{"compound": "LiFeP", "space_group": "P4/nmm, tetragonal", "method": "DFT-r2SCAN", "mean Bader charge on lithium atoms [e]": 0.88, "mean Bader charge on iron atoms [e]": 0.41, "mean Bader charge on phosphorus atoms [e]": -1.29}
{"compound": "Ce2TaWN6", "space_group": "P2_1/c, monoclinic", "method": "DFT-r2SCAN", "mean Bader charge on cerium atoms [e]": 2.08, "mean Bader charge on tantalum atoms [e]": 2.59, "mean Bader charge on tungsten atoms [e]": 2.59, "mean Bader charge on nitrogen atoms [e]": -1.56}
{"compound": "α-CdTeO3", "method": "DFT-r2SCAN", "mean Bader charge on cadmium atoms [e]": 1.37, "mean Bader charge on tellurium atoms [e]": 2.32, "mean Bader charge on oxygen atoms [e]": -1.23}
{"compound": "Cs4PCl", "space_group": "R-3m, rhombohedral", "method": "r2SCAN+rVV10", "mean Bader charge on cesium atoms [e]": 0.68, "mean Bader charge on phosphorus atoms [e]": -1.83, "mean Bader charge on chlorine atoms [e]": -0.89}
{"compound": "U4Tc7Ge6", "space_group": "Im-3m, cubic", "method": "DFT-r2SCAN", "mean Bader charge on uranium atoms [e]": 1.38, "mean Bader charge on technetium atoms [e]": -0.32, "mean Bader charge on germanium atoms [e]": -0.55}
{"compound": "C9H7FO4", "space_group": "P-1, triclinic", "method": "r2SCAN+rVV10", "mean Bader charge on carbon atoms [e]": 0.48, "mean Bader charge on hydrogen atoms [e]": 0.18, "mean Bader charge on oxygen atoms [e]": -1.21, "mean Bader charge on fluorine atoms [e]": -0.69}
{"compound": "Zr5Pb3P", "space_group": "P6_3/mcm, hexagonal", "method": "DFT-r2SCAN", "mean Bader charge on zirconium atoms [e]": 1.24, "mean Bader charge on lead atoms [e]": -1.51, "mean Bader charge on phosphorus atoms [e]": -1.68}
{"compound": "ZrFeCo", "space_group": "Imma, orthorhombic", "method": "DFT-r2SCAN", "mean Bader charge on zirconium atoms [e]": 1.37, "mean Bader charge on iron atoms [e]": -0.49, "mean Bader charge on cobalt atoms [e]": -0.88}